DFT results

- Sr2NiO4 (Pnma): r2SCAN mean atomic volume 14.6 Å³/atom
- Ti36N42H (P3), without spin polarization: r2SCAN mean atomic volume 10.0 Å³/atom